crystal; space group; case; functional; remark; result
orthorhombic YSi3N5; P2_12_12_1, No. 19; free carriers (electrons); HSE06 + spin-orbit coupling; -; "thermoelectric power at 300 K and a carrier density of 1e+18 cm⁻³ -671 μV/K; thermoelectric power at 300 K and a carrier density of 1e+19 cm⁻³ -474 μV/K; thermoelectric power at 300 K and a carrier density of 1e+20 cm⁻³ -287 μV/K; thermoelectric power at 300 K and a carrier density of 1e+21 cm⁻³ -130 μV/K"
tetragonal HgK2O2; I4/mmm, No. 139; -; r2SCAN; -; heat capacity per unit mass at constant volume and 298 K 0.358 kJ/(kg K)
orthorhombic Ir2LaB2; Fddd, No. 70; -; r2SCAN; without LO-TO splitting; top zone-centre optical mode 782 cm-1
monoclinic Ir3Sr2O8; C2/m, No. 12; -; HSE06; -; "high-frequency dielectric constant ε∞ 6.18; refractive index n 2.49; n_max − n_min 1.027; reflectivity below the band gap 0.182; electronic contribution to the polarizability 27.5 Å³ per formula unit"
monoclinic BiAgBaS3; P2_1/m, No. 11; -; r2SCAN+rVV10 and r2SCAN; -; "Frohlich constant for electrons 1.82; polaron binding energy E_pol (electron) 51 meV; conduction-band polaron mass 0.72 m_e; Fröhlich electron-phonon coupling parameter for holes 3.87; binding energy E_pol of a hole polaron 111 meV; effective LO phonon energy ħω_LO 27 meV"
Ba9Ge4O; I4/m; -; HSE06 + spin-orbit coupling; -; "σaa/τ at zero doping and T = 300 K 0.0011 ×10¹⁸ per Ω m s; σaa/τ at zero doping and T = 600 K 0.15 ×10¹⁸ per Ω m s; σaa/τ at zero doping and T = 900 K 0.90 ×10¹⁸ per Ω m s; c-axis electrical conductivity per relaxation time σ/τ of the undoped material at 300 K 0.00068 ×10¹⁸ per Ω m s; c-axis electrical conductivity per relaxation time σ/τ of the undoped material at 600 K 0.11 ×10¹⁸ per Ω m s; c-axis electrical conductivity per relaxation time σ/τ of the undoped material at 900 K 0.81 ×10¹⁸ per Ω m s"
V4O7; P-1; -; PBEsol+U; -; maximum polar-mode LO frequency ωLO 695 cm-1
triclinic Cu3Mo2O10H2; P-1, No. 2; at a temperature of 300 K; r2SCAN; -; "κ_lat (a axis) 2.2 W/(m K); κph ∥ b 2.2 W/(m K); LTC along the c-axis 2.8 W/(m K)"
trigonal BaSiTeO6; P-31c, No. 163; at a temperature of 600 K; r2SCAN; -; "50% thermal conductivity accumulation frequency 80 cm-1; 90% thermal conductivity accumulation frequency 249 cm-1"
trigonal WHfSrO6; P-31c, No. 163; at a temperature of 300 K; r2SCAN; -; "50% thermal conductivity accumulation frequency 49 cm-1; 90% thermal conductivity accumulation frequency 145 cm-1"
triclinic barium hexafluoroarsenate (Ba(AsF6)2); P1, No. 1; -; r2SCAN+rVV10 and r2SCAN; -; "frequency of the most intense IR-active phonon 673 cm-1; intensity of the strongest IR band 324 km/mol; infrared intensity sum 2837 km/mol; maximum polar-mode LO frequency ωLO 784 cm-1"
tetragonal Pt2ScCa; P4/mmm, No. 123; -; PBEsol + spin-orbit coupling; -; electrical resistivity at 300 K 9.3 uOhm cm
SrCa3Hf4O12; Pm; -; r2SCAN; -; "elastic tensor component C11 282 GPa; elastic tensor component C12 92.2 GPa; elastic tensor component C13 123 GPa; elastic tensor component C22 312 GPa; elastic tensor component C23 93.8 GPa; elastic tensor component C33 310 GPa"
orthorhombic IrSbS; Pca2_1, No. 29; holes; HSE06 + spin-orbit coupling; -; "thermoelectric power at 600 K and a carrier density of 1e+18 cm⁻³ 718 μV/K; thermoelectric power at 600 K and a carrier density of 1e+19 cm⁻³ 520 μV/K; thermoelectric power at 600 K and a carrier density of 1e+20 cm⁻³ 324 μV/K; thermoelectric power at 600 K and a carrier density of 1e+21 cm⁻³ 141 μV/K"
orthorhombic V3La5O7S6; Pmmn, No. 59; -; r2SCAN; -; total magnetic moment per atom 0.19 μB/atom
La3AlO6; Cmc21; -; r2SCAN; signs depend on the cell's orientation; "SHG coefficient d33 -1.52 pm/V; SHG coefficient d31 1.26 pm/V; SHG coefficient d32 0.57 pm/V"